Computed values

Compound	Case	Theory	Remark	Result
bare Ge(100) in the p(2×2) buckled-dimer reconstruction	surface Ge atom (bonded to 3 Ge, and to N of the adsorbate; 0.6 Å below the adsorbate-free surface's top heavy atom) beside the adsorbed product of the step Hf(NMe2)3* → Hf(NMe2)2* + NMe2* (earlier: Hf(NMe2)4 dissociates at its bond to NMe2), 0.78 nm⁻² coverage	HSE06 ΔSCF on r2SCAN+rVV10 geometries	its lab check passed, but had no case like this; a 3p hole stands in for the 3d one; the product may have lower forms	Ge 3d5/2 binding energy (referenced to the vacuum level of the adsorbate-free surface, calibrated to one measured line) 34.43 eV; germanium 3d5/2 core-electron binding energy shift (ΔCEBE) from the same level in the substrate 0.61 eV
amorphous Hf2Si2O5N2 network	reaction Hf-N + H2 → Hf-H + H-N of one molecule with one Hf-N bond, one typical bond, r(Hf–N) = 2.22 Å, CN(attacked Hf) = 3 O + 4 N, CN(leaving N) = 4 Hf, θ at N = 94°, 112°, 113° relative to the bond	transition-state theory on r2SCAN+rVV10	not checked against measurements; a learned potential made the glass; other bonds change too; may be several orders of magnitude too high; the search is unsure in glasses with a metal; the attacked bond doesn't fully break; no tunnelling or back reaction	decadic logarithm of the rate coefficient in s⁻¹ for a molecule in the site neighbouring the bond at 25 °C -22.5